We ran phonons alone in r²SCAN, at 300 K on ScNiCu (space group Pnma) and found that its r2SCAN electron mean free path at 300 K is 6.0 nm.